[GFN1-xTB (tight binding)] tetragonal GeSi3 (space group #115), +2.4% [100] uniaxial strain: strain-induced change in total energy = 4.407 meV/atom, uniaxial stress (tension positive) = 2.573 GPa
[DFT-PBEsol] cubic Ba2ZrPbO6 (space group #225), +1% [111] uniaxial strain: strain-induced change in total energy = 0.845 meV/atom, uniaxial stress (tension positive) = 1.795 GPa
[HSEsol] hexagonal HfCu2 (space group #191), +2.25% (0001) biaxial strain (remark: doubtful): strain-induced change in total energy = 14.31 meV/atom
[MACE-MPA-0 (machine-learned potential)] trigonal Ta2TiSi3C6 (space group #156), +1.2% shear deformation between [0001] and [11-20]: strain-induced change in total energy = 0.280 meV/atom, stress in shear = 0.615 GPa
[GFN1-xTB (tight binding)] 8H-SiC (space group P63mc), +1% biaxial strain in the (0001) plane, other dimensions held: strain-induced change in total energy = 3.612 meV/atom, mean in-plane stress (negative in compression) = 5.022 GPa
[DFT-PBEsol] trigonal Cd2HgZnTe4 (space group #156), +6.75% shear deformation between [0001] and [11-20]: strain-induced change in total energy = 5.841 meV/atom, stress in shear = 0.845 GPa
[r2SCAN+rVV10] tetragonal AgZnVO4 (space group #82), -0.8% (100) biaxial strain: strain-induced change in total energy = 0.365 meV/atom, mean in-plane stress (negative in compression) = -0.488 GPa
[DFT (r2SCAN)] BeMgZn2S4 (space group P-42m), -1.5% biaxial strain in the (100) plane: strain-induced change in total energy = 2.718 meV/atom, mean in-plane stress (negative in compression) = -1.564 GPa
[MACE-MPA-0 (machine-learned potential)] tetragonal ZrNbSn (space group #139), +1% (110) biaxial strain: strain-induced change in total energy = 4.428 meV/atom, mean in-plane stress (negative in compression) = 3.236 GPa
[DFT (r2SCAN)] monoclinic HfO2, -3.6% [100] uniaxial strain: strain-induced change in total energy = 11.30 meV/atom, uniaxial stress (tension positive) = -8.184 GPa
[DFT (r2SCAN)] β-Sn (space group I41/amd), -1.2% uniaxial strain along [100] (remark: doubtful): strain-induced change in total energy = -0.175 meV/atom
[DFT-PBEsol] ZnHgS2 (space group Pmn21), -1.5% biaxial strain in the (001) plane: strain-induced change in total energy = 2.132 meV/atom, mean in-plane stress (negative in compression) = -0.809 GPa
[DFT (LDA)] half-Heusler HfPtGe (space group F-43m), +3.6% uniaxial strain along [001], other dimensions held: strain-induced change in total energy = 16.34 meV/atom, uniaxial stress (tension positive) = 7.723 GPa
[PET-MAD-S 1.6 (machine-learned potential)] Rb2NaInF6 (space group I4/m), +1.2% biaxial strain in the (110) plane (remark: doubtful): strain-induced change in total energy = 1.309 meV/atom, mean in-plane stress (negative in compression) = 1.040 GPa
[DFT (r2SCAN)] tetragonal LiCa2PSe (space group #123), -4.5% biaxial strain parallel to (001), zero out-of-plane strain: strain-induced change in total energy = 49.22 meV/atom, mean in-plane stress (negative in compression) = -7.429 GPa
[MS2] tetragonal CsRbCaCl4 (space group #107), +2.4% biaxial strain parallel to (001), zero out-of-plane strain: strain-induced change in total energy = 6.338 meV/atom, mean in-plane stress (negative in compression) = 1.081 GPa